Calculated properties

According to DFT-r2SCAN, a-Si29Mg8.7O53.6N8.7 (remark: a learned potential made the glass) has a formation energy of -2.603 eV/atom.

At the DFT-r2SCAN level, amorphous Zn41In29Si23Sn7 oxide (remark: a learned potential made the glass) shows a static dielectric constant of 11.527.

According to r2SCAN+rVV10, a-Sb2SeS (remark: a learned potential made the glass) has a density of 4.97 g/cm³.

At the r2SCAN+rVV10 level, amorphous antimony-tellurium-selenium (49 at.% Sb, 29 at.% Te and 22 at.% Se) (remark: a learned potential made the glass; its conductivities tend to be high) shows a Cahill-Pohl minimum thermal conductivity at 300 K of 0.25 W/(m K), a Cahill-Pohl minimum thermal conductivity at high temperature of 0.25 W/(m K), a longitudinal speed of sound of 2.28 km/s and a transverse speed of sound of 1.21 km/s.